Calculated properties

Within r²SCAN, a Si dangling bond (backed by two N and one O) near the interface of Si4O5N2 on Si(001) (1.9 Å into the amorphous Si4O5N2 from interface 1, total charge 0, reaction: Si-H + H2S → Si-SH + H2) (remark: one path at one site in one model; an end point may not be fully relaxed; not checked against measurements) is found to have a reactant-state energy measured from the neutral passivated site and a gas-phase H2S molecule at infinite separation of -0.05 eV and a relative energy of the transition structure (zero: neutral passivated defect alone + gaseous H2S) of 2.16 eV.